## Ru(CO)5 adsorbed on the Ru(0001) surface precovered with 5.0 × 10^14 O atoms/cm², slab area 1.59 × 10⁻¹⁴ cm² per cell
RPBE//rev-vdW-DF2 results
remark: the same calculation in rev-vdW-DF2 missed its lab check on clean surfaces; a ligand is bound by another atom than usual; an adsorbed state may be short-lived
Ead (negative = bound): -1.12 eV

## MoH2Cp2 adsorbed on Mo(111)
rev-vdW-DF2 results
remark: this method missed its lab check; an adsorbate's ring lies on the surface, and has nearly left its metal; some starts fell apart, so it may be short-lived
Ead (negative = bound): -5.24 eV
energy of formation from Mo(s), CH4(g) and H2(g): 6.55 eV

## CoCp2 adsorbed on Co/Si-terminated CoSi(100) precovered with 14.1 Si per nm², slab area 1.56 × 10⁻¹⁴ cm² per cell
rev-vdW-DF2 results
remark: this method missed its lab check on clean surfaces
Ead (negative = bound): -1.23 eV
change in adsorption energy relative to the clean surface (positive = weaker binding): 0.17 eV

## Al(CH3CH(CH2)CH3)3 adsorbed on Al/Ni-terminated NiAl(110) precovered with 1.2 iPr-dad per nm², 1.64 nm² cell, iPr-dad: 1,4-diisopropyl-1,4-diazabutadiene
RPBE//rev-vdW-DF2 results
remark: the same calculation in rev-vdW-DF2 missed its lab check on clean surfaces
Ead (negative = bound): 1.34 eV